According to ωB97X-D3(BJ), the reaction of Cu(acac)2 with BCl$_{3}$ in the gas phase to give Cu(acac)Cl and BCl$_{2}$OC(CH$_{3}$)(CHC(CH$_{3}$)(O)) (acac: acetylacetonate) has a Cu-Cl distance (new bond, first product) of 2.11 Å, a Mayer bond order (MBO) of the newly formed Cu–Cl bond in the first product of 1.03, a Hirshfeld partial charge on the Cu atom of the first product of 0.61 e, a length of the newly formed B–O bond in the second product of 1.50 Å, a B–O Mayer bond order in the second product (new bond) of 1.82 and a Hirshfeld (stockholder) charge on the second product's B atom of 0.14 e.